Within r2SCAN+SOC, Cs5H3At2 [C2/m] is found to have a spin-orbit-induced spin splitting in the valence band of 0.00 meV, a valence-band spin-splitting coefficient α of 0.00 eV Å, a CB spin splitting of 0.00 meV and a conduction band spin splitting parameter αc of 0.00 eV Å.
barium strontium aluminum arsenide (BaSr2Al2As4) [C2/m] was studied in r2SCAN+rVV10, where its 5p orbital population per Ba atom (occupied states) equals 6.0, its Ba 5p-band center vs. VBM (occupied states) equals -13.34 eV, its 3p orbital population per Al atom (occupied states) equals 1.9, its 4s orbital population per As atom (occupied states) equals 1.6, its As 4s-band center vs. VBM (occupied states) equals -10.38 eV and its 4p orbital population per As atom (occupied states) equals 4.4.
Within DFT-r2SCAN, potassium aluminum boride (KAlB14) [Imma] is found to have an E_hull of 0.0 meV per atom, a cohesive energy of 5.81 eV atom⁻¹ and a D_calc of 2.78 g/cm3.
Within DFT-r2SCAN, RhCuAl2 intermetallic [P4/mmm] is found to have a Rh-site Vzz of -1.70 ×10²¹ V/m², an asymmetry parameter of the electric field gradient at Rh of 0.00, a Cu-site Vzz of 0.43 ×10²¹ V/m², an asymmetry parameter of the electric field gradient at Cu of 0.00, a magnitude of the Cu quadrupole coupling constant of 2.29 MHz and a highest NQR transition frequency for Cu of 1.15 MHz.
Within DFT-r2SCAN, BaMgF6 [C2/m] is found to have a pressure coefficient of the band gap dE_g/dP of -37.7 meV/GPa, a calculated change in band gap per unit volumetric strain of 2.05 eV, a calculated hydrostatic deformation potential of the lowest direct gap (dE/d ln V) of 0.65 eV, a fractional change in magnetic moment per fractional change in volume of 0.03 and an incompressibility K of 54.4 GPa.
Within r2SCAN+U, MnYGeO5 [P-1] is found to have a 4p orbital population per Ge atom (occupied states) of 1.0, a Ge 4p-band center vs. VBM (occupied states) of -5.07 eV, a 2p orbital population per O atom (occupied states) of 5.0 and an O 2p-band center vs. VBM (occupied states) of -3.34 eV.
Within DFT-r2SCAN, η-Ta2N3 [Pnma] is found to have an ε2 at 3 eV excluding the intraband (Drude) term of 10 and an ε2 at 5 eV excluding the intraband (Drude) term of 8.2.
Within DFT-r2SCAN, Ag2HfF6 [P42/mnm] is found to have a 4d orbital population per Ag atom (occupied states) of 10, an Ag 4d-band center vs. VBM (occupied states) of -0.71 eV, a 5d orbital population per Hf atom (occupied states) of 1.4, a Hf 5d-band center vs. VBM (occupied states) of -5.15 eV, a 2p orbital population per F atom (occupied states) of 5.6 and a F 2p-band center vs. VBM (occupied states) of -4.21 eV.
LaAu2ZnGa2 intermetallic [P-3m1] was studied in DFT-r2SCAN, where its lanthanum 5d density of states at the Fermi energy per eV per lanthanum atom equals 1.06, its lanthanum 4f density of states at the Fermi energy per eV per lanthanum atom equals 0.090, its gold 5d density of states at the Fermi energy per eV per gold atom equals 0.11, its zinc 3d density of states at the Fermi energy per eV per zinc atom equals 0.009, its gallium 4s density of states at the Fermi energy per eV per gallium atom equals 0.029 and its gallium 4p density of states at the Fermi energy per eV per gallium atom equals 0.46.
strontium manganese palladium arsenide (Sr2MnPd3As4) [P-4m2] was studied in DFT-r2SCAN, where its avg. Bader vol. (Sr) equals 18.4 Å3, its avg. Bader vol. (Mn) equals 14.4 Å3, its avg. Bader vol. (Pd) equals 20.4 Å3 and its avg. Bader vol. (As) equals 22.4 Å3.
Within DFT-r2SCAN, ordered Na2Se0.5S0.5 [P4/mmm] is found to have an energy separation between the two highest valence bands of 0.00 eV.
Within DFT-r2SCAN, Hf4AgAu intermetallic [P4/mmm] is found to have a 11 component of the elastic stiffness tensor in Voigt notation of 217 GPa, a 12 component of the elastic stiffness tensor in Voigt notation of 70.2 GPa, a 13 component of the elastic stiffness tensor in Voigt notation of 108 GPa, a 33 component of the elastic stiffness tensor in Voigt notation of 174 GPa, a 44 component of the elastic stiffness tensor in Voigt notation of 84.2 GPa and a 66 component of the elastic stiffness tensor in Voigt notation of 52.2 GPa.
Within DFT-r2SCAN, the 189Os Mössbauer spectrum of Cr3Si-type OsMo3 is found to have an osmium isomer shift δIS (rel. to Ir-189 source) of -1.40 mm/s and an Os Mössbauer quadrupole coupling constant e²qQ of 0.00 mm/s.
Within DFT-r2SCAN, calcium cobalt platinum silicide (CaCo2PtSi2) [Imma] is found to have a ΔHf of -0.68 eV atom⁻¹.
yttrium cobalt chloride (Y7CoCl12) [R-3] was studied in r2SCAN+rVV10, where its net magnetization equals 0.00 μB per atom.
Within r2SCAN+rVV10, Tl2TeI8 [C2/m] is found to have a calculated smallest direct gap of 1.04 eV and a calculated SOC-corrected band gap of 0.84 eV.